DFT results

Ba₃Sr₉Bi₄Br₁₂ (#47); r²SCAN; shear modulus 16 GPa; Young's modulus 40 GPa
W₄BeB₄ (#63); GGA-PBEsol; shear modulus 210 GPa; Young's modulus 520 GPa
Y2Be2SiO7 (P21); r²SCAN; shear modulus 93 GPa; Young's modulus 235 GPa
TaMoN2 (C2/m); r²SCAN; shear modulus 174 GPa; Young's modulus 438 GPa
Hf10PdZn3Pb2 (Amm2); r²SCAN+rVV10; volume 20.8 Å³/atom
Ni₈Ti₇TaO₂₄ (#146); r²SCAN; density 5.61 g/cm³; energy above competing phases 27 meV/atom; cohesive energy 6.10 eV/atom; states at Fermi level 0.32 per eV per atom
Mo₁₃C₁₀ (#44), nonmagnetic calculation; r²SCAN; calculated band gap 0.00 eV
Ca₂AlSbO₆ (#148); r²SCAN; formation energy -2.79 eV/atom
(001)-oriented NiCu₆Ge surface (#123), nonmagnetic calculation; r²SCAN; work function 4.46 eV
Co₃Zn₄ (#139); r²SCAN; volume 12.4 Å³/atom
FeO(ClO₄) (#15); r²SCAN+U+rVV10; largest atomic moment 3.66 μB; magnetisation 0.00 T; lead of parallel spins over the best other order -207 meV per magnetic atom
Th₄HfGe₃ (#140); GGA-PBEsol; bulk modulus 93 GPa
NbPtAl (#216); r²SCAN; density 9.47 g/cm³; energy above competing phases 20 meV/atom; cohesive energy 6.03 eV/atom
Ca₃LaH₉ (#164); r²SCAN; bulk modulus 51 GPa
Y₆Zr₃N₈F₂ (#166); r²SCAN+rVV10; volume 13.7 Å³/atom
SiBCP (P3m1); r²SCAN+rVV10; volume 11.2 Å³/atom
FeCoNiGa (F-43m); r²SCAN; largest atomic moment 3.14 μB; magnetisation 1.34 T; size of the spin polarisation at Fermi level 37 %; lead of parallel spins over the best other order 95 meV per magnetic atom
Mo3GaSi5 (C2), (001) surface, slab: large; RPBE; adsorption energy of H by RPBE -0.20 eV; adsorption energy of OH by RPBE -0.46 eV; adsorption energy of H less that of OH by RPBE 0.26 eV
Gd₃Bi₂O₈ (#8); r²SCAN; volume 15.6 Å³/atom
(001)-oriented TiSeS surface (#62); r²SCAN+rVV10; surface energy 0.16 J/m2
Mo6NiZn3N2 (P1); r²SCAN; formation energy -0.17 eV/atom
(100)-oriented Zn₁₉SnTe₂₀ surface (#82); r²SCAN+rVV10; surface energy 0.62 J/m2
La3RuPt2In3 (P-6); r²SCAN; net magnetic moment 0.00 μB/atom
MgZr₃Bi₂ (#129); r²SCAN+rVV10; density 8.27 g/cm³; energy above competing phases 16 meV/atom; cohesive energy 4.57 eV/atom; states at Fermi level 0.39 per eV per atom
K₂(NO₂)(NO₃) (#2), (101) surface plane; r²SCAN; surface energy 0.15 J/m2
Li₇MgCd₄GaGe₃O₁₆ (#1); r²SCAN; bulk modulus 86 GPa
BaSnGe3O9 (P-6c2); HSE; calculated band gap 4.83 eV
RbTiTaO₅ (#62); HSE; calculated least direct gap 5.23 eV; calculated band gap with spin-orbit coupling 5.11 eV; density 5.51 g/cm³; energy above competing phases 32 meV/atom
In2GaN3 (P61); r²SCAN; binding energy of a hydrogen-like donor 6.9 meV; orbital radius of a hydrogen-like donor 83.0 Å; static permittivity that screens a point charge 12.6
(001)-oriented Ni₃Pt₅P₃ surface (#109), nonmagnetic calculation; r²SCAN; surface energy 1.13 J/m2
TlTaO3 (Fd-3m); HSE; net magnetic moment 0.00 μB/atom
SrCa₃Cu₄N₄ (#44); r²SCAN; shear modulus 34 GPa; Young's modulus 89 GPa